{"formula": "In₂AlF₉", "sg": "P321", "xc": "r²SCAN", "static dielectric constant": 5}
{"formula": "ZnHfN₂", "sg": "P3m1", "xc": "r²SCAN", "static dielectric constant": 34}
{"formula": "KBiO₂", "sg": "C2/c", "xc": "r²SCAN", "static dielectric constant": 12}
{"formula": "LT-magnesium nickel hydride", "xc": "r²SCAN", "static dielectric constant": 16}
{"formula": "BaCo₂(PO₄)₂", "sg": "P-3", "xc": "r2SCAN+U and HSE06", "static dielectric constant": 9}
{"formula": "Ag2InAlO4", "sg": "P-3m1", "xc": "r²SCAN", "static dielectric constant": 10}
{"formula": "h-yttrium orthoferrite", "sg": "P6₃/mmc", "xc": "r2SCAN+U and HSE06", "static dielectric constant": 20}
{"formula": "Sr₄HfZr₃O₁₂", "sg": "P-1", "xc": "r²SCAN", "static dielectric constant": 34}
{"formula": "Sr3SiO5", "sg": "P4/ncc", "xc": "r²SCAN", "static dielectric constant": 13}
{"formula": "vanadium pentoxide (V₂O₅)", "sg": "P-1", "experiment": "V2O5 (Pmmn): static permittivity 13.84", "xc": "r²SCAN", "static dielectric constant": 45}
{"formula": "Ba2Zn2P2O", "sg": "C2/m", "xc": "r²SCAN", "static dielectric constant": 22}
{"formula": "In₂Te₂S", "sg": "Imm2", "xc": "r2SCAN and r2SCAN+rVV10", "static dielectric constant": 12}